With DFT-HSE06, we obtain for the (100) surface of MnAl (Pmma) (14.9 Å film) a magnetization M of 1.71 Bohr magnetons per atom. Calculations on Ti6Mo2AlCo3 (Cmmm) with DFT-r2SCAN yield a magnetization M of 0.09 Bohr magnetons per atom. Calculations on Co12CuPd3 (P-6m2) with DFT-PBEsol yield a magnetization M of 1.27 Bohr magnetons per atom. Calculations on Rh2AgCu3 (P4/mmm) with DFT-PBEsol yield a magnetization M of 0.14 Bohr magnetons per atom.